Computed values

compound	case	method	remark	result
decomposition of the PH adsorbate to H and P adatoms on silicon-terminated Mo₅Si₃(110)	-	optB88-vdW//rev-vdW-DF2	not checked against measurements	ΔE_r (each adsorbed species calculated separately) -0.67 eV
amorphous In-Zn oxide (In:Zn = 5:1)	In atom (bonded to 6 O at 2.07 to 2.63 Å), defect-free, quenched sample 4	DFT (r2SCAN)	such values missed their lab check, which had only other elements; a learned potential made the glass	¹¹⁵In C_Q -320 MHz; quadrupole asymmetry parameter η 0.30
interstitial H near the interface of HfO2/SiO2 on Si0.75Ge0.25(001) strained to Si	0.6 Å into the Si0.75Ge0.25 from interface 1, the upper (001) face of Si0.75Ge0.25 against SiO2, bonded to 2 Si at charge +1, bonded to 1 Si at charge -1	hybrid DFT (HSE06)	one site in one model	net spin polarization N↑ − N↓ in charge state 0 1 μ_B; nearest-neighbor distance of the H atom, to Si, charge state 0 1.498 Å; Q(H) from IAO analysis, charge state 0 -0.16 e; Hirshfeld spin moment of the Si atom carrying the most spin, charge state 0 0.43 μ_B
gaseous acac	name: the neutral radical of the acetylacetonato ligand	binary-encounter-Bethe (BEB) theory on G0W0 levels//ωB97X-D3(BJ)	this method missed its lab check	σ_max (total electron-impact ionization) 14.8 Å²